| crystal | symmetry | system | functional | calculated band gap [eV] | lab value |
|---|---|---|---|---|---|
| SnPt2STe4Se | Cm, monoclinic | - | HSE06+D3(BJ) | 0.00 | - |
| NbCu | P4/nmm, tetragonal | - | MS-B86bl | 0.00 | - |
| Ta2Nb2Ru5 | Immm, orthorhombic | - | HSE12 | 0.00 | - |
| RuSn2 | P4/mmm, tetragonal | - | WC | 0.00 | - |
| In2GaP2As | Immm, orthorhombic | - | r2SCAN | 0.00 | - |
| MgHg3Se3Te | P3m1, trigonal | biaxial ε_∥ = -1.5%, (11-20) plane | PBEsol | 0.00 | - |
| Sr4TeSe3 | P4/mmm, tetragonal | - | HSE06 | 2.75 | - |
| Ba2SO | Pmma | - | HSE06 | 2.30 | - |
| Ba2HfTaO6 | P4/mmm | -1% biaxial strain in the (110) plane | PBEsol | 0.00 | - |
| Cu2CdSiS4 | I-42m, tetragonal | - | DD-r2SCANH | 2.34 | Cu2CdSiS4 (wurtz-stannite, Pmn21): band gap = 2.45 eV (300 K, indirect) |
| CoPdO3 | R3 | R3 order with 62% unlike pairs | OFR2 | 0.00 | - |
| Cr3Se4 | P-1 | -1.5% biaxial strain in the (001) plane | PBEsol | 0.00 | - |
| SrSbO3 | C2/m, monoclinic | - | HSE06 | 1.82 | - |
| V3W2Al | P4/mmm | - | HSE06 | 0.00 | - |
| C6I2N4Te2 | P21/c, monoclinic | at p = 6 GPa | HISS+SOC | 0.00 | - |
| C3H3BrN2Se3 | P21/m, monoclinic | - | LDA | 1.46 | - |